Computed values

Within r²SCAN+rVV10, (001)-oriented polar orthorhombic ZrO₂ (space group Pca2_1) between short-circuited titanium-terminated TiN(111) electrodes (8 cation planes thick, rock-salt TiN strained to fit the film, abrupt single-domain model, polarization counted from cubic fluorite, with 1 O removed for each outermost cation at its top interface, polarized toward the top interface, planes counted from the interface that the polarization points away from) (remark: not checked against measurements; the film became distorted at an interface) is found to have a mean cation Bader charge in cation plane 1 of 2.20 e, a mean cation Bader charge in cation plane 2 of 2.67 e, a mean cation Bader charge in cation plane 3 of 2.68 e, a mean cation Bader charge in cation plane 4 of 2.68 e, a mean cation Bader charge in cation plane 5 of 2.68 e and a mean cation Bader charge in cation plane 6 of 2.66 e.
Within LAK on r²SCAN geometries, an O atom (bonded to 2 Ga and 1 Zn; 2.83 Å from the defect) at interstitial H (charge -1; as H on metal; nearest metals Ga at 1.6 Å, Zn at 2.2 Å, Zn at 2.8 Å, Ga at 2.9 Å and Ga at 3.0 Å) in amorphous gallium-zinc oxide (5:1 Ga:Zn) (remark: such values missed their lab check; a learned potential made the glass; usually not the lowest form at this charge) is found to have a quadrupole coupling C_Q of ¹⁷O of 4.73 MHz.
interstitial B at the Σ5 (210)[001] symmetric tilt grain boundary in CsCl-type NiAl (boron at an areal density of one atom per 0.37 nm² of interface, tensile loading normal to the interface at 0 K, no transverse strain allowed, 88-site bicrystal with a minimum width of 5.7 Å and interfaces 14 Å apart) was studied in GGA-PBEsol (remark: not checked against measurements; usually a few % past an instability), where its ideal tensile strength (the highest normal stress) equals 20.2 GPa.
A surface Ti atom (bonded to H and 8 Si, and to C and Si of the adsorbate; level with the adsorbate-free surface's top heavy atom) beside reacted SiMe3(OMe) (split into C3H9Si (on Si and Ti) and CH3O (on Ti)) on bare (001) surface of C54-TiSi₂ (surface coverage 0.64 nm⁻²) was studied in RPBE ΔSCF on r²SCAN+rVV10 geometries (remark: its lab check passed, but had no case like this; the thin slab distorts; the surface is metastable, as it has a lower form; other products may be lower), where its core-level Ti 2p3/2 binding-energy shift (relative to the substrate's own line) equals 0.45 eV.
Within harmonic transition-state theory on r²SCAN+rVV10//rev-vdW-DF2, acac loss from adsorbed Ru(acac)2(CO)₂, giving Ru(acac)(CO)₂* and acac*, over Ru(0001) at a precoverage of 5.0 CH₃ per nm² (1.59 nm² cell, acac: acetylacetonate) (remark: the same calculation in rev-vdW-DF2 missed its lab check on clean surfaces' barriers; may be too fast, as any rise to the separated fragments isn't counted) is found to have a log10 of the forward rate constant in s⁻¹ (200 °C) of -2.5, a log10 of the forward rate constant in s⁻¹ (300 °C) of 0.4 and a log10 of the forward rate constant in s⁻¹ (400 °C) of 2.4.
Within GGA-PBEsol, randomly distributed Ru_Al substitutional defects in cubic ruthenium aluminide (Pm3̄m) (defect concentration 12% on the Al sublattice, 6.1 per 100 sites overall, FM starting configuration) is found to have a typical distance from Al to the nearest Al of 2.94 Å, a typical distance from Al to the nearest Ru of 2.56 Å and a typical distance from Ru to the nearest Ru of 2.61 Å.
The (C_Al + Zr_Al) complex in α-aluminium oxide (charge +1, spin 1/2, about C3 symmetry, nucleus: O with 4 Al at 1.84 to 2.00 Å, 3.86 Å from the atom with the most spin, mean of 3 alike) was studied in r²SCAN on HSE06 geometries (remark: this charge is never the stable one), where its quadrupole coupling eQVzz/h of ¹⁷O equals 2.54 MHz and its net spin on the atom (in its Voronoi cell) equals 0.005 electrons.
the product complex of the gas-phase protolysis Cu(P(CH3)3)Cp + HI → Cu(P(CH3)3)I + CpH (2S+1 = 1) was studied in ωB97M-V//ωB97X-D3(BJ) (remark: not checked against measurements), where its enthalpy at 298 K relative to the separated reactants equals -122.4 kJ/mol.
A C atom (in C4H11N; bonded to 3 H and C; one of 3 alike) of reacted tBuNH2 (bonded to the surface, from which Cl came loose) on Si(100)-(2×1), with one Cl on each dimer atom (coverage 0.85 per nm²) was studied in HSE06 ΔSCF on r²SCAN+rVV10 geometries (remark: not checked against measurements; other products may be lower), where its core-level C 1s binding-energy shift (relative to C bonded to 3 H and C in gaseous tBuNH2) equals 0.00 eV.
The (Si_Hf + V_O) complex in monoclinic hafnium dioxide (P2₁/c) (oxygen site having 3 hafnium neighbours, mean distance 2.08 Å, excess of spin-up over spin-down worth 1 μB at charge +1 and 0 μB at charge 0, charge +1 relaxed to a metastable form) was studied in DD-r²SCAN (remark: one charge is never the lowest (negative U); such values missed their lab check), where its vertical emission energy if radiative (electron capture at charge +1) equals 1.13 eV and its vertical photoionization energy (electron release from charge 0) equals 4.18 eV.
Within r²SCAN + one-dimensional multiphonon theory with HSE06 coupling, the (V_Ga + Hᵢ) complex in β-gallia (gallium site having 4 oxygen neighbours, mean distance 1.84 Å, excess of spin-up over spin-down worth 1 μB at charge -1 and 0 μB at charge -2, charge -1 relaxed to a metastable form) (remark: the host also self-traps holes; from an extrapolated curve; near or past the s-wave limit, so it only shows fast capture; such values missed their lab check badly, and real capture can be far faster) is found to have a direct multiphonon capture cross-section at 300 K (hole capture at charge -2) of 7.9e-14 cm².
Within harmonic transition-state theory on rev-vdW-DF2, Al(CH₃)F* → Al(CH₃)* + F* on Al/Rh-terminated RhAl(110) with 6.9 Al(CH₃) per nm² already adsorbed (A = 1.01 nm²) (remark: this method missed its lab check on clean surfaces' barriers; the layer rearranges into a higher form than its reference, and a lower one may exist; an adsorbed state may be short-lived; the saddle has no imaginary mode on a rigid slab; the surface itself rearranges) is found to have a log10 of the forward rate constant in s⁻¹ (200 °C) of -2.4, a log10 of the forward rate constant in s⁻¹ (300 °C) of 0.4 and a log10 of the forward rate constant in s⁻¹ (400 °C) of 2.3.
The point defect Pd_Al in B3 aluminium phosphide was studied in r²SCAN (remark: this charge state isn't settled), where its distance from the Pd atom to its nearest neighbour, P (charge +1) equals 2.33 Å, its displacement of the Pd atom from the lattice site (charge +1) equals 0.21 Å, its distance from the Pd atom to its nearest neighbour, P (charge 0) equals 2.37 Å and its displacement of the Pd atom from the lattice site (charge 0) equals 0.12 Å.
Within binary-encounter-Bethe (BEB) theory on G0W0 levels//ωB97X-D3(BJ), gaseous InCl(NEt2) (name: chloro(diethylamido)indium) (remark: not checked against measurements) is found to have an electron energy at the peak of the ionization cross section of 71 eV.
Within r²SCAN, Sc-substituted GaP (F-43m, 3.12% Sc occupancy on the Ga site, 7.7×10²⁰ cm⁻³) (periodic dopants in charge state q = 0, undoped lattice parameters from r2SCAN, w/o SOC) (remark: not checked against measurements) is found to have a mean energy of the Sc d level in the conduction band (above the valence band edge) of 2.31 eV, a bottom of the Sc d level in the conduction band (above the valence band edge) of 1.84 eV, a top of the Sc d level in the conduction band (above the valence band edge) of 3.25 eV, a filling of the Sc d level in the conduction band of 0.0 % and a share on Sc of the Sc d level in the conduction band of 43 %.
Within optB86b-vdW on r²SCAN geometries, Cd on Ta's site in Ta5N6 (P63/mcm) (the lowest of the inequivalent sites) (remark: not checked against measurements) is found to have a solution energy (against bulk Cd and bulk Ta) of 3.47 eV.
the first transition state in the aqueous oxidation of the Si-C bond of Si(OH)2F-CH3 (a cluster model of a low-k organosilicate) by H2SO5 (3 further explicit waters, etchant at 1 mol/L, its parts already together, multistep oxidation; at this point: Si-O forms and 2 H transfers) was studied in ωB97M-V/SMD//B3LYP-D4, where its Si-C Wiberg bond order (bond to the leaving group) equals 0.81, its intrinsic atomic orbital charge on the central Si equals 1.86 e, its intrinsic atomic orbital charge on the leaving C equals -0.93 e and its Si-O Wiberg bond order (forming bond) equals 0.30.
SiH₄ on the Si-terminated CoSi₂(111) surface bearing 0.7 1,4-diisopropyl-1,4-diazabutadiene ligands per nm² (1.49 nm² cell, iPr-dad: 1,4-diisopropyl-1,4-diazabutadiene) was studied in RPBE//rev-vdW-DF2 (remark: the same calculation in rev-vdW-DF2 missed its lab check on clean surfaces), where its adsorption energy (negative if bound) equals 0.10 eV.
Within harmonic transition-state theory on RPBE//rev-vdW-DF2, CCCHCO* → CHCC* + CO* on Rh(100) is found to have a log10 of the forward rate constant in s⁻¹ (200 °C) of 8.0, a log10 of the forward rate constant in s⁻¹ (300 °C) of 8.9, a log10 of the forward rate constant in s⁻¹ (400 °C) of 9.5 and a log10 of the backward rate constant in s⁻¹ (300 °C, per site at unit coverages) of 4.0.
Within HSE, the point defect S_O in alpha-quartz silicon dioxide (P3₂21) (remark: the carriers may be the host's own; a charge may not be stable) is found to have a highest stable charge of 2 e.
Within GGA-PBEsol, a lone Ag adatom at a square-microfaceted A step on Zr(0001) (remark: the same calculation in r2SCAN+rVV10 missed its lab check on barriers) is found to have a hopping barrier on the upper terrace of 0.087 eV, a hopping barrier along the step's foot of 0.303 eV, a barrier for descending the step by a hop, from its upper edge of 0.558 eV, a Ehrlich-Schwoebel barrier by a hop (descent saddle less terrace saddle) of 0.639 eV, a barrier for descending the step by exchange, from its upper edge of 0.353 eV and a Ehrlich-Schwoebel barrier by exchange (descent saddle less terrace saddle) of 0.434 eV.
Within r²SCAN+rVV10, atomic N adsorbed on hydroxylated monoclinic ZrO2(-111), with 2.3 terminal OH, 2.3 bridging OH and 2.3 H2O per nm² (coverage 0.75 per nm²) (remark: at best metastable, as a reacted form is lower in r2SCAN+rVV10; a bond of the surface opens) is found to have a shortest bond from adsorbate N to surface Zr of 2.15 Å, a shortest bond from adsorbate N to surface O of 1.32 Å and a shortest hydrogen bond (O-H···N, from the surface's H to the acceptor) of 2.26 Å.
Within r²SCAN, a free-standing 0.69 nm thick (010) film of PdSi (Pnma) (4 atomic layers, 300 K, current along [100], by projection on atomic spheres) is found to have a share of the ballistic conductance (layer 1 from the top, Pd/Si) of 28.1 % and a share of the ballistic conductance (layer 2 from the top, Pd/Si) of 21.9 %.
gas-phase abstraction from Ti(CH₃)Cl₃ by SiCl₃ to form Ti(CH₃)Cl₂ and SiCl₄ was studied in CCSD(T)//ωB97X-D3(BJ) (remark: the same calculation in ωB97M-V missed its lab check on transition metals' reaction enthalpies), where its reaction enthalpy at 298 K equals -45.1 kJ/mol.